Computed values

an MFM capacitor at V = 0 (film: Pca21 Hf0.5Zr0.5O2 (001), both electrodes: TiN (111) with Ti termination) (8 cation planes thick, ordered alloy, rock-salt TiN strained to fit the film, abrupt single-domain model, polarization counted from cubic fluorite, with 1/6 O added for each outermost cation at its top interface, polarized toward the top interface, planes counted from the interface that the polarization points away from) was studied in r²SCAN+rVV10 (remark: not checked against measurements), where its out-of-plane polar cation–anion displacement δz in cation plane 2 equals 0.27 angstrom, its out-of-plane polar cation–anion displacement δz in cation plane 3 equals 0.28 angstrom, its out-of-plane polar cation–anion displacement δz in cation plane 4 equals 0.28 angstrom, its out-of-plane polar cation–anion displacement δz in cation plane 5 equals 0.28 angstrom, its out-of-plane polar cation–anion displacement δz in cation plane 6 equals 0.28 angstrom and its out-of-plane polar cation–anion displacement δz in cation plane 7 equals 0.20 angstrom.